With GGA-PBEsol, we obtain for Ba2SbNbO6 (space group #123) a calculated density of 6.589 g/cm^3, a nearest-neighbor distance averaged over all atoms of 2.220 Å, a unit-cell edge length a of 4.188 Å, a c of 8.409 Å and a mean Sb-site bond distance (CN = 6) of 2.151 Å.

With GGA-PBE, we obtain for Cu3NbSe2S2 (space group Cmm2) (-0.5% biaxial strain in the (001) plane) a V/N of 22.2 Å³ per atom.